DFT results

r²SCAN with HSE06 band edges predicts that europium on the potassium site in H12 K2 N6 Sn1 (space group R-3) (atomic chemical potentials pinned by the products of host decomposition) (remark: further charges may be stable) has a defect formation energy with E_F halfway between the VBM and CBM of -0.38 eV. r²SCAN on a learned potential's paths predicts that thallium vacancy hopping in Tl2Cr2O7 (thallium chromium oxide) (space group P-1) (ion charge: 1, path: the easiest) has a diffusion barrier of 0.52 eV. r²SCAN gives the (110) surface of ScRuGe2 (scandium ruthenium germanide) (space group Pbam) (terminated by 2 Ge over 2 Sc and ScRu2Ge4) an electron work function of 3.97 eV. HSE gives Tl on Pb's site in galena (PbS) (space group Fm-3m) a (0/1−) charge transition level above the VBM of 0.00 eV and a (0/1−) charge transition level below the CBM of 0.81 eV. r²SCAN gives a self-trapped hole (STH) in Ca5P8 (calcium phosphide) (space group C2/m) (remark: no self-trapped carrier was found) a trapping energy of 0.00 eV. DD-RSH-CAM gives the sulfur vacancy in S2 Sc2 Te1 (space group Immm) (remark: further charges may be stable) a (2+/1+) charge transition level above the VBM of 1.10 eV, a (2+/1+) charge transition level below the CBM of 0.67 eV, a (1+/0) charge transition level above the VBM of 1.48 eV and a (1+/0) charge transition level below the CBM of 0.29 eV. HSE predicts that O on Se's site next to a vacancy of Se in 2H-WSe2 (space group P63/mmc) (remark: shallow levels aren't counted) has a max. stable charge state of 0 e and a minimum stable charge of -1 e. r²SCAN predicts that the (001) surface of MgCuAs (magnesium copper arsenide) (space group P4/nmm) (terminated by Mg over As) has a γ_surf of 0.65 J/m^2.